Computed values

transition-state theory on ωB97M-V//r2SCAN+rVV10 run on a-Si3N4 with 4.3 NH2/nm² and 4.3 NH/nm², reaction N-H* + HfCp(NMe2)3 → N-Hf(C5H5)(NMe2)2* + HNMe2 (HfCp(NMe2)3 = (cyclopentadienyl)tris(dimethylamido)hafnium) at a full inhibitor layer of methanesulfonic acid (bound by MeSO3H + NH2* → CH3SO3* + NH3; 3.4 per nm²), supercell area 1.16 nm², p_gas = 10 Pa (remark: not checked against measurements; a spectator ligand has slipped on or left its metal; from a constrained structure, not a true saddle; its edge-sharing tetrahedra may be unusually reactive; one patch of a glass that a learned potential made; the slab has a lower form; with estimated vibrations) finished: Arrhenius activation energy of the reaction from the adsorbed state at 250 °C = 2.32 eV, log10 of the forward rate constant from the adsorbed state (s⁻¹) at 250 °C = -11.4, log10 of the reverse rate constant in s⁻¹ at 250 °C = 11.9, log10 γ (γ = reaction probability per collision) at 250 °C = -22.7
transition-state theory on ωB97M-V//r2SCAN+rVV10 run on amorphous SiO2 dried to 1.4 free OH per nm², with strained Si atoms exposed, reaction GeH4 → GeH3* + H* (with the H going to the surface's O, opening one of the surface's Si-O bonds), supercell area 1.45 nm², p_gas = 10 Pa (remark: r2SCAN+rVV10 missed its lab check on sticking probabilities; one patch of a glass that a learned potential made; the slab has a lower form) finished: Arrhenius activation energy of the reaction from the adsorbed state at 250 °C = 1.50 eV, log10 of the forward rate constant from the adsorbed state (s⁻¹) at 250 °C = -2.5, log10 of the reverse rate constant in s⁻¹ at 250 °C = -7.8, log10 γ (γ = reaction probability per collision) at 250 °C = -14.2
transition-state theory on r2SCAN+rVV10 run on W(110) (clean surface), reaction Hf(MeCp)2Me2 → C14H19Hf* + H* (by C-H scission; Hf(MeCp)2Me2 = dimethylbis(methylcyclopentadienyl)hafnium) at a full inhibitor layer of aniline (bound by aniline → C6H6N* + ½ H2; 2.0 per nm²), less one molecule per cell,, supercell area 1.48 nm², p_gas = 10 Pa (remark: not checked against measurements; an unconfirmed saddle; with estimated vibrations) finished: Arrhenius activation energy of the reaction from the adsorbed state at 250 °C = 0.27 eV, log10 of the pre-exponential factor for the reaction from the adsorbed state in s⁻¹ at 250 °C = 13.1, log10 of the forward rate constant from the adsorbed state (s⁻¹) at 250 °C = 10.5, log10 of the reverse rate constant in s⁻¹ at 250 °C = 0.0, log10 γ (γ = reaction probability per collision) at 250 °C = 0.0
transition-state theory on rev-vdW-DF2//r2SCAN+rVV10 run on bare Ru(0001), reaction Ru(tmm)(CO)3 → C7H5O3Ru* + H* (by C-H scission; Ru(tmm)(CO)3 = tricarbonyl(trimethylenemethane)ruthenium), 1.01 nm² cell, gas at 10 Pa (remark: this method missed its lab check on sticking probabilities; the adsorbed molecule has a nearly broken bond; with estimated vibrations) finished: Arrhenius activation energy of the reaction from the adsorbed state at 250 °C = 0.59 eV, log10 of the forward rate constant from the adsorbed state (s⁻¹) at 250 °C = 8.1